Cd3InGaAs2Se2S (Cm) | r²SCAN | volume: 27 Å³ per atom